- KMg2ScS4 (P-3m1): r²SCAN net moment 0.00 μB/atom
- Mg2Ga (Pnma): r²SCAN net moment 0.00 μB/atom
- Ru<sub>2</sub>HfGa (No. 225): r²SCAN net moment 0.00 μB/atom
- tetragonal chalcocite (Cu<sub>2</sub>S): HSE net moment 0.00 μB/atom
- Pd<sub>3</sub>RuO<sub>8</sub> (No. 166): r²SCAN (remark: the magnetic order is undecided) net moment 0.17 μB/atom
- MgAgP (No. 216): r²SCAN net moment 0.00 μB/atom
- RbKBi<sub>2</sub>O<sub>6</sub> (No. 225): r²SCAN net moment 0.00 μB/atom
- Sn3W2O9 (P213): r²SCAN net moment 0.00 μB/atom
- Co7O8 (P1): r²SCAN+U (remark: the magnetic order is undecided) net moment 0.03 μB/atom
- SrO2 (Cmce): rev-vdW-DF2 net moment 0.00 μB/atom
- HgZn<sub>3</sub>Sb<sub>8</sub> (No. 4): r²SCAN+rVV10 net moment 0.00 μB/atom
- Ba3ZrS5 (P4/mmm): r²SCAN+rVV10 net moment 0.00 μB/atom